{"formula": "gas-phase dissociative ionization e⁻ + Zr(NMe2)(OH)3 → Zr(OH)3 + NMe2⁺ + 2 e⁻", "xc": "PBE0-D3(BJ)//ωB97X-D3(BJ)", "remark": "not checked against measurements; a ground state's spin is unsure; the ion is taken intact, though it has a lower isomer", "reaction threshold energy from thermochemistry at 0 K [eV]": 12.23}
{"formula": "second transition state in the aqueous cleavage of the Si-Si bond of Si(OH)3-SiH3 (a cluster model of silicon) by HF", "case": "1 further explicit water, etchant at 1 mol/L, associative path; at this point: Si-Si breaks and H transfer", "xc": "B3LYP-D4/C-PCM", "r(Si–Si_leaving) [Å]": 3.339, "imaginary frequency magnitude [cm-1]": 111}
{"formula": "amorphous In-Ga-Zn-O (In:Ga:Zn = 3:1:2)", "case": "In atom (bonded to 5 O at 2.07 to 2.18 Å) (the lower in coupling of 2 such), sample 5, generated by quenching, no defect introduced", "xc": "LAK on r²SCAN geometries", "remark": "such values missed their lab check, which had only other elements; a learned potential made the glass", "C_Q (e²qQ/h) of ¹¹⁵In [MHz]": 152}
{"formula": "wurtzite AlN with In on 8.33% of the cation sites", "case": "(0001) film at -3% biaxial strain, one quasi-random Al44In4N48 cell, uniform polarization reversal through the layered hexagonal structure", "xc": "r2SCAN", "remark": "not checked against measurements", "energy barrier for polarization reversal [meV per formula unit]": 722.3, "energy difference between the reversed and initial states at fixed dopant positions [meV per formula unit]": 0.1, "spontaneous polarization Ps (half the switched charge along c) [μC cm⁻²]": 146.7}
{"formula": "Si2H6 bound to the Si-terminated (210) face of TiSi (unit cell with b < c < a)", "xc": "optB88-vdW//rev-vdW-DF2", "remark": "the same calculation in rev-vdW-DF2 missed its lab check on binding energies; an adsorbate has partly split", "free energy of adsorption with harmonic vibrational contributions at 200 °C and 10 Pa [eV]": -0.41, "free energy of adsorption with harmonic vibrational contributions at 300 °C and 10 Pa [eV]": -0.13, "free energy of adsorption with harmonic vibrational contributions at 400 °C and 10 Pa [eV]": 0.15}
{"formula": "Cu (111), bare", "case": "reaction pyrrole → C4H4N* + H* (by C-H scission), lateral cell area 0.88 nm², under 10 Pa of gas", "xc": "transition-state theory on r²SCAN+rVV10", "remark": "this method missed its lab check on sticking probabilities; assumes that the H is carried off; with estimated vibrations", "log10(net TOF / s⁻¹) at 150 °C, without competing reactions": -3.7, "log10(net TOF / s⁻¹) at 250 °C, without competing reactions": -2.8, "log10(net TOF / s⁻¹) at 350 °C, without competing reactions": -2.2, "log10(net TOF / s⁻¹) at 450 °C, without competing reactions": -1.7}
{"formula": "low-cristobalite SiO2(101) with 4.9 single silanol groups per square nanometre", "case": "reaction O-Hf(NEt2)3* → O-HfH(NEt2)2* + EtN=CHMe (β-hydride elimination; following O-H* + Hf(NEt2)4 → O-Hf(NEt2)3* + HNEt2; the grafted Hf is bonded to one O and one OH of the surface), 1.63 nm² surface cell", "xc": "RPBE//r²SCAN+rVV10", "remark": "not checked against measurements", "reaction energy including product desorption, at the best site found [eV]": 0.67}
{"formula": "Mg/Si co-substituted wurtzite AlN with cation-site fractions of 8.33% Mg and 8.33% Si", "case": "(0001) film, biaxial strain ε = +1%, one quasi-random cation arrangement in an Al40Mg4Si4N48 cell", "xc": "PBEsol", "remark": "the same calculation in r2SCAN+rVV10 missed its lab check", "thickness-mode electromechanical coupling coefficient kt² [%]": 10.3}
{"formula": "the aqueous cleavage of the Si-Si bond of Si(OH)3-SiH3 (a cluster model of silicon) by acid hydrolysis with H3O⁺", "case": "3 further explicit waters, etchant at 1 mol/L, associative path", "xc": "ωB97M-V/C-PCM//B3LYP-D4", "remark": "this method missed its lab check; the change with temperature is unreliable; probably too high, as the hydronium must stay beside the bond", "common logarithm of the transition-state theory (TST) rate per bond per second in 1 molar etchant at 80 °C": -12.2, "common logarithm of the transition-state theory (TST) rate per bond per second in 1 molar etchant at 160 °C": -9.4}
{"formula": "slab model of the monoclinic HfO2 (-111) surface (P21/c, free-standing, 2 cation layers)", "case": "each face losing 4 O per 44 Å² and gaining 2 F for every O lost", "xc": "r²SCAN+rVV10", "remark": "not checked against measurements; it may have no barrier to the lower form; only metastable", "specific surface energy (mean of both faces, relative to the crystal and free HF and H2O at 0 K) [J m-2]": -0.94, "formation energy relative to bulk monoclinic P21/c and gas-phase HF and H2O at 0 K [meV per cation]": -640.1, "substitution energy per O replaced with 2 F, relative to the clean slab, with HF as reactant and H2O as by-product (negative if exothermic) [eV]": -1.631, "E_rel with respect to the lowest minimum located for this film [meV per cation]": 24, "absolute value of the vacuum-level discontinuity across the film [eV]": 0.00, "ionisation energy change ΔIE from the bare film (bulk band-edge reference, two-face average) [eV]": 3.00}
{"formula": "Si0.5Ge0.5(100)-(2×1), with one Cl on each dimer atom", "case": "etch step (*Si)SiCl3 → *SiCl + SiCl2(g) (SiCl2 leaving; once the site has reacted with 2 HCl), 1.22 nm² cell", "xc": "r²SCAN+rVV10", "remark": "this method missed its lab check on desorption; includes the strain of a crowded layer; one random arrangement of the alloy", "ΔE_rxn including desorption of the products [eV]": 1.47, "desorption energy of the product molecule [eV]": 0.34}
{"formula": "polar o-HfO2 with 6.25% of the cations replaced by Si", "case": "Hf30Si2O64 SQS (one configuration), (111) film strained biaxially by +1%, collective polarization reversal, o-t-o path", "xc": "r²SCAN+rVV10", "remark": "not checked against measurements; the tetragonal structure is distorted", "energy difference between the reversed and initial states at fixed dopant positions [meV per formula unit]": 3.9, "spontaneous polarization Ps (half the switched charge along c) [μC cm⁻²]": 35.8, "spontaneous polarization Ps perpendicular to the film plane [μC cm⁻²]": 20.7}
{"formula": "W (110), bare", "case": "tetrakis(dimethylamido)hafnium adsorbed on a full inhibitor layer of ethanethiol (bound by EtSH → C2H5S* + ½ H2; 6.1 per nm²), 1.48 nm² supercell", "xc": "optB88-vdW//r²SCAN+rVV10", "remark": "not checked against measurements", "adsorption energy of the intact molecule, negative when bound [eV]": -0.71}
{"formula": "clean (100)-oriented TiN surface", "case": "reaction Mo(PhEt)2 → Mo(PhEt)* + PhEt* (Mo(PhEt)2 = bis(ethylbenzene)molybdenum) at a full inhibitor layer of butanethiol (bound by BuSH → C4H9S* + ½ H2; 5.6 per nm²), less one molecule per cell,, 1.78 nm² supercell", "xc": "r²SCAN+rVV10", "remark": "not checked against measurements; from a constrained structure, not a true saddle; its electronic state is in doubt; the inhibitors move aside, over an unknown barrier; the reference layer relaxed to a lower form", "activation energy Ea referenced to the adsorbed state [eV]": 8.47}
{"formula": "Mo-substitutional Cr in freestanding ML 2H-MoSe2", "xc": "r²SCAN+rVV10", "remark": "a lower bound, as the guest's own compounds aren't counted; not checked against measurements", "formation energy in charge state 0, Mo-rich conditions, with Cr in equilibrium with bcc Cr [eV]": 1.00, "formation energy in charge state 0, Se-rich conditions, with Cr in equilibrium with bcc Cr [eV]": -1.05}
{"formula": "amorphous In-Ga-Zn oxide (In:Ga:Zn = 1:1:4)", "case": "O atom (neighbours Ga at 1.85 Å (which has 3 O), Ga at 1.85 Å (4 O), Zn at 1.99 Å (4 O); 3.13 Å from the defect) at an O vacancy (charge +1; the missing O was bonded to 1 Ga and 2 Zn; nearest metals Ga at 1.8 Å, Zn at 2.0 Å, Zn at 2.3 Å, Zn at 3.1 Å and Zn at 3.1 Å)", "xc": "r2SCAN", "remark": "not checked against measurements; a learned potential made the glass; this form is never the stable one in HSE06", "isotropic ¹⁷O hyperfine constant a_iso [MHz]": -42.5, "smallest-magnitude principal value of the ¹⁷O hyperfine tensor [MHz]": -32.1, "¹⁷O hyperfine coupling Ayy (intermediate-magnitude principal value) [MHz]": -32.3, "principal value of A(¹⁷O) with the largest magnitude [MHz]": -63.1}
{"formula": "Ni1 Si1", "sg": "Pnma, #62", "case": "isolated 3.06 nm thick (001) slab, 44 atomic layers thick, Si surface and Ni subsurface layers 0.59 Å apart on each side before relaxation, [010] transport at 300 K, resolved by projection onto atom-centered spheres", "xc": "r2SCAN", "remark": "a slightly lower magnetic state may exist", "fraction of the ballistic conductance carried by layer 13 from the top (Si) [%]": 0.9, "fraction of the ballistic conductance carried by layer 14 from the top (Ni) [%]": 3.6, "fraction of the ballistic conductance carried by layer 15 from the top (Ni) [%]": 3.4, "fraction of the ballistic conductance carried by layer 16 from the top (Si) [%]": 0.9, "fraction of the ballistic conductance carried by layer 17 from the top (Si) [%]": 0.9, "fraction of the ballistic conductance carried by layer 18 from the top (Ni) [%]": 3.3}
{"formula": "gaseous NiI2⁺", "case": "doublet, rearranged, cation of: nickel diiodide", "xc": "ωB97X-D3(BJ)", "remark": "the ion may have a lower form", "ZPVE [eV]": 0.034}
{"formula": "the reaction H2O* + F* → HF* + OH* on Mo(321)", "xc": "r²SCAN+rVV10//rev-vdW-DF2", "remark": "not checked against measurements", "ΔEr (each adsorbed species calculated separately) [eV]": 0.46}
{"formula": "gas-phase reaction AlH(CH3)Br → Al(CH3)Br + H", "xc": "a collision-limit estimate on CCSD(T)//PBE0-D3(BJ) with Lindemann falloff", "remark": "not checked against measurements", "log10(k_max / s⁻¹) at 300 °C in 100 Pa N2, with k_max an upper bound on the rate constant": -15.6}
{"formula": "gaseous GaH(NH3)", "case": "name: amminehydridogallium", "xc": "PBE0-D3(BJ)//ωB97X-D3(BJ)", "remark": "not checked against measurements; the ion is at best metastable; a dipole-bound anion wouldn't show in this basis", "adiabatic electron affinity (AEA) with the anion as a loose complex of fragments [eV]": 0.00}
{"formula": "4H-SiC", "case": "Fe substituting for Si, 4H, hexagonal silicon site, neutral charge state", "xc": "r2SCAN", "minimum principal value of the onsite force-constant tensor Φii of the iron atom [eV/Å²]": 23.0, "Fe self-force constant in the principal direction of intermediate stiffness [eV/Å²]": 23.0, "largest eigenvalue of the on-site force-constant matrix of Fe [eV/Å²]": 23.3}
{"formula": "gaseous Si(NCO)2", "case": "name: bis(isocyanato)silicon", "xc": "ωB97M-V//ωB97X-D3(BJ)", "multiplicity of the most stable spin state": 1}
{"formula": "amorphous InGaZnO4 (cooled at 3 K/ps)", "case": "H atom (neighbours Zn at 1.66 Å (which has 4 O); nearest O at 2.10 and 2.19 Å) at interstitial H (charge 0; as H on metal; nearest metals Zn at 1.7 Å, Ga at 2.2 Å, Ga at 2.7 Å, In at 2.9 Å and Zn at 3.2 Å)", "xc": "LAK on r²SCAN geometries", "remark": "a learned potential made the glass; this form is never the stable one in HSE06", "isotropic ¹H HFCC [MHz]": 806, "principal hyperfine parameter Aii of ¹H (smallest in magnitude) [MHz]": 803, "principal hyperfine parameter Aii of ¹H (second largest in magnitude) [MHz]": 805, "principal ¹H hyperfine coupling constant of greatest magnitude [MHz]": 809}
{"formula": "niobium-doped 2H-MoSe2 (P63/mmc) at a doping level of 6.7×10²⁰ atoms/cm³ (4.17% Mo-site substitution)", "case": "bulk layered material, ordered neutral dopants, lattice constants fixed at pristine r2SCAN+rVV10 values, SOC neglected", "xc": "TASK on r²SCAN+rVV10 geometries", "remark": "not checked against measurements", "EV(doped) − EV(undoped) with the host cores aligned [eV]": 0.074, "spectral weight retained by the valence band edge [%]": 96, "niobium character of the valence band edge [%]": 3.3, "doping-induced conduction band edge shift (aligned at the host cores) [eV]": 0.031, "spectral weight retained by the conduction band edge [%]": 97, "Nb contribution to the conduction band minimum [%]": 0.4}
{"formula": "Zr-alloyed Ru(0001), with a top-layer Zr fraction of 0.25", "xc": "r²SCAN+rVV10", "remark": "the added element's arrangement is assumed", "work function Φ [eV]": 4.41}
{"formula": "gaseous AsMe2(NCO)⁻", "case": "doublet, in loosely held pieces, anion of: (isocyanato)dimethylarsine", "xc": "ωB97X-D3(BJ)", "shortest As–C distance [Å]": 1.961, "As–N interatomic distance [Å]": 2.935}
{"formula": "RuSi", "sg": "Pm-3m", "case": "in tension along [110], other stresses relaxed", "xc": "r2SCAN", "remark": "past the first instability in r2SCAN", "deformation energy ΔE at 22.5% strain in tension [meV per atom]": 355.0, "deformation energy ΔE at 25% strain in tension [meV per atom]": 412.8, "deformation energy ΔE at 27.5% strain in tension [meV per atom]": 469.9, "deformation energy ΔE at 30% strain in tension [meV per atom]": 525.7}
{"formula": "Si–Si oxidation in SiH2(OH)–SiH2SiH3 (Si cluster model) by CH3COOOH(aq)", "case": "stepwise oxidation mechanism, 3 additional explicit waters, etchant concentration 1 mol/L", "xc": "ωB97M-V/C-PCM//B3LYP-D4", "remark": "this method missed its lab check; the change with temperature is unreliable", "common logarithm of the transition-state theory (TST) rate per bond per second in 1 molar etchant at 80 °C": -2.5}
{"formula": "H3PO4 attack on Si(OH)3-CH2SiH3 (a cluster representing SiC or SiCO) in water leading to Si–C cleavage", "case": "3 additional explicit water molecules, 1 M etchant, direct pathway without an adduct, not the lowest path found", "xc": "PBE0-D3(BJ)/SMD//B3LYP-D4", "remark": "this method missed its lab check", "ΔG‡ at 25 °C (maximum rise in G from the reactants or any prior minimum) [kJ mol⁻¹]": 151.5}
{"formula": "MgO(100) (clean surface)", "case": "surface Mg atom (bonded to 5 O, and to Br of the adsorbate; 0.1 Å above the adsorbate-free surface's top heavy atom) beside reacted HBr (split into Br (on Mg) and H (on O)), areal coverage of 0.71 per square nanometer", "xc": "r²SCAN ΔSCF on r²SCAN+rVV10 geometries", "remark": "its lab check passed, but had no case like this; other products may be lower", "Mg 2p3/2 BE shift from the substrate signal [eV]": 0.71, "ΔBE_initial(Mg 2p3/2) vs. substrate peak [eV]": 0.56, "relaxation contribution to the Mg 2p3/2 chemical shift with respect to the substrate peak [eV]": 0.15}
{"formula": "sp²-bonded amorphous phase of BN", "case": "reaction B-N + H2 → B-H + H-N of one molecule with one B-N bond, attack at the B of one BN3 unit, 1.46 Å bond taken as typical, leaving N shared by 3 B at 119° and 129° to this bond", "xc": "r²SCAN on r²SCAN+rVV10 geometries", "remark": "the same calculation in r2SCAN+rVV10 missed its lab check on reaction energies; the glass is a bond-switching model; the attacked bond doesn't fully break", "overall reaction energy from the free gas molecule and guest-free glass to the product (negative if downhill) [eV]": 0.88}